Computed values

1. AgZnAsO4 (space group I-4, tetragonal): GGA-PBEsol (remark: doubtful) hole mass (harmonic mean over directions) 2.152 m_e
2. Ga2SeTe2 (space group Imm2, orthorhombic): TASK hole mass (harmonic mean over directions) 0.745 m_e
3. 4H-GeC (space group P63mc, hexagonal), -3% [0001] uniaxial strain: GFN1-xTB (tight binding) hole mass (harmonic mean over directions) 0.526 m_e, energy relative to the unstrained cell 12.17 meV/atom, uniaxial stress, positive in tension -10.58 GPa
4. AlB6Sb7 (space group R3, rhombohedral): r²SCAN hole mass (harmonic mean over directions) 0.187 m_e